Calculated properties

Q: What does GGA-PBEsol give for the (11-20) surface of HgAsP (P3m1) (7.0 Å film)?
A: The mean nearest-neighbour distance is 2.424 Å, the vertical distance between the film's topmost and bottommost nuclei is 5.580 Å and the minimum interatomic distance is 2.309 Å.

Q: What does LDA give for a neutral copper vacancy in Cu2Ag3 (R-3m) (supercell size: 35 atoms)?
A: The N(E) within ~0.4 eV of E_F is 0.290 states/eV per atom.

Q: What does rMS-RPBEl give for Sc4CdGa11 (Ama2) (far pair)?
A: The N(E) within ~0.4 eV of E_F is 0.347 states/eV per atom.

Q: What does HISS give for a neutral hafnium-on-gallium antisite in Ga2Au2HfLa (Amm2) (supercell size: 24 atoms)?
A: The N(E) within ~0.4 eV of E_F is 0.447 states/eV per atom.

Task: estimate the CHGNet 0.3.0 (machine-learned potential) result for ordered K0.25Na0.75H (Pm-3m).
Answer: volume per atom 16 A^3/atom

Task: estimate the GGA-PBEsol result for a (001) film of AuSn4 (about 10 Å thick).
Answer: vacuum work function 4.4 eV

Task: estimate the BLYP result for the (100) surface of CoPtPdNi (I-4m2) (3.8 Å film).
Answer: vacuum work function 4.8 eV

Task: estimate the GGA-PBEsol result for a cobalt substitutional on iron (3-fold site) in BiSnFe2O6 (R3) (1/8 substitution) (remark: not the ground state).
Answer: substitution energy E_sub 0.6 eV

Q: What does r²SCAN give for RhIr3P8 (P1)?
A: The CBM effective mass is 0.93 m_e.

Q: What does PET-OMat-S (machine-learned potential) give for Zn4Sc3Si2 (P-62m)?
A: The volume per atom is 17 A^3/atom.

Q: What does r²SCAN give for the (111) surface of Ni3Rh (Pm-3m) (8.2 Å slab) (remark: doubtful)?
A: The N(E) within ~0.2 eV of E_F is 1.162 states/eV per atom.

Q: What does MACE-MPA-0 (machine-learned potential) give for CoFe4Zr5 (P4/mmm)?
A: The ΔE_f is -0.2 eV/atom.

Q: What does HSE give for a two-dimensional crystal of CrSnInF6 (P3) (1 ML)?
A: The net magnetic moment μ is 0.3 Bohr magnetons per atom.

Q: What does BEEF-vdW give for NiIrSe4 (C2/m)?
A: The N(E) within ~0.4 eV of E_F is 0.523 states/eV per atom.

Task: estimate the HSE result for the (100) surface of PtIr2 (I4/mmm) (5.5 Å slab) (remark: doubtful: it includes the strain energy of another functional's geometry).
Answer: γ_surf 2.8 J/m^2

Q: What does r²SCAN give for a neutral Sn-on-I antisite in Cs2SnCl2I2 (I4/mmm) (35-atom cell)?
A: The total magnetization of the cell is 3.002 μB.

Task: estimate the r²SCAN result for a neutral Ir interstitial in Sc3Ir2Ga3 (P31m) (24-atom cell).
Answer: N(E) within ~0.4 eV of E_F 0.570 states/eV per atom

Q: What does HISS give for the (11-20) surface of Sc2In3N5 (R3m) (5.2 Å film) (remark: doubtful: it includes the strain energy of another functional's geometry)?
A: The γ_surf is 1.7 J/m^2.

Q: What does LDA give for the (010) surface of AgInZrTe3 (P21/m) (6.1 Å film) (remark: doubtful: it includes the strain energy of another functional's geometry)?
A: The γ_surf is 0.6 J/m^2.

Q: What does GGA-PBEsol give for BiSb3Te3S3 (Pm)?
A: The hole effective mass (harmonic mean over directions) is 0.410 m_e.

Q: What does GGA-PBEsol give for a slab model of the (100) surface of Ni3Pt4W2 (~8 Å thick, indexed on the ordered crystal's axes)?
A: The vacuum work function is 4.4 eV.

Task: estimate the BEEF-vdW result for a cobalt substitutional on copper in ordered CuGa0.5Al1.5 (P-4m2) (1/8 substitution).
Answer: N(E) within ~0.4 eV of E_F 0.354 states/eV per atom

Q: What does r²SCAN give for the (010) surface of ordered In0.4Ga0.2Al0.4As (Imm2) (4.1 Å slab)?
A: The ionisation energy is 5.5 eV.

Q: What does HISS give for a tungsten substitutional on molybdenum in NiRu3Mo2 (P-6m2) (25% W doping) (remark: doubtful)?
A: The total magnetization of the cell is 2.357 μB and the largest atomic spin magnetic moment is 0.975 μB.

Q: What does SevenNet-0 (machine-learned potential) give for a neutral platinum vacancy (site 2 of 4) in Pt9TaHf2 (P4/mmm) (24-atom supercell, referenced to the pure elements)?
A: The formation enthalpy is 1.5 eV.

Q: What does vdW-DF3-opt2 give for a neutral hafnium vacancy in ordered Hf0.5Ti0.5Se1.5Te0.5 (Pm) (supercell size: 24 atoms) (remark: doubtful: the cell, or its vacuum, may be too small for this result)?
A: The N(E) within ~0.4 eV of E_F is 0.354 states/eV per atom.

Task: estimate the rev-vdW-DF2 result for the (001) surface of Mo2Hf2C3 (C2/m) (15.6 Å slab).
Answer: N(E) within ~0.2 eV of E_F 0.507 states/eV per atom

Task: estimate the HSE12s result for Bi4Ti (C2/c).
Answer: N(E) within ~0.4 eV of E_F 0.528 states/eV per atom

Q: What does MS-PBEl give for MgNbPt2 (P4/mmm)?
A: The N(E) within ~0.2 eV of E_F is 0.383 states/eV per atom.

Task: estimate the HSE result for a titanium substitutional on cadmium in stannite CdCu2GeTe4 (1/5 substitution) (remark: doubtful: a hybrid seldom loses a moment, so this one has probably kept a false state from its start).
Answer: calculated largest gap near E_F 0.494 eV, total magnetization of the cell 0.000 μB and largest atomic spin magnetic moment 0.894 μB

Task: estimate the GGA-PBEsol result for TaZrBa2O6 (Fm-3m).
Answer: N(E) within ~0.4 eV of E_F 0.192 states/eV per atom, isotropic shear modulus μ (Hill approximation) 93.44 GPa, E_Hill 238.6 GPa, E_mix (ref. BaTaO3 and BaZrO3, both Pm-3m) -5.812 meV per atom, Poisson's ratio (Voigt–Reuss–Hill average) 0.277 and polycrystalline longitudinal elastic wave velocity v_l 6.314 km/s

Q: What does HSE give for PbSnK4Se2Te2 (Pm)?
A: The volume per atom is 41 A^3/atom.